DFT results

Task: estimate the r2SCAN+rVV10 result for amorphous Si68Al32 oxynitride with 68% N (remark: a learned potential made the glass).
Answer: minimum thermal conductivity κ_min at 300 K from the Cahill model 1.5 W/m·K, Cahill–Pohl κ_min in the high-temperature limit 2.1 W/m·K, longitudinal elastic wave speed 9.07 km s⁻¹ and transverse sound speed c_T 5.17 km s⁻¹